compound	case	theory	remark	result
conversion of the ring species cyclo[CCCH2CH2CCHCH2CH]* to cyclo[CCCH2CH2CCCH2CH]* with release of H* onto Ru(0001)	-	RPBE//rev-vdW-DF2	not checked against measurements	reaction energy with each species adsorbed separately -0.32 eV
clean Mo(110)	reaction MoCp2H2 → C10H11Mo* + H* (by C-H scission; MoCp2H2 = bis(cyclopentadienyl)dihydridomolybdenum) at a full inhibitor layer of bis(dimethylamino)dimethylsilane (bound by SiMe2(NMe2)2 → SiC6H17N2* + ½ H2; 2.0 per nm²), slab cell with a surface area of 1.54 nm²	r²SCAN+rVV10	not checked against measurements; the inhibitors move aside, over an unknown barrier	energy of the adsorbed products relative to the separated reactants -1.03 eV
SiOCH model surface of methylated a-SiO2 (2.8 Si-CH3/nm², 1.4 OH/nm²)	reaction O-H* + CoCp(CO)2 → O-Co(CO)2* + CpH (CoCp(CO)2 = dicarbonyl(cyclopentadienyl)cobalt), slab cell with a surface area of 1.45 nm²	HSE06-D3(BJ)//r²SCAN+rVV10	not checked against measurements; a structure isn't fully relaxed; one patch of a glass that a learned potential made; the slab may have a lower form	overall reaction energy, separated reactants to separated products 1.38 eV; gaseous product desorption energy 0.71 eV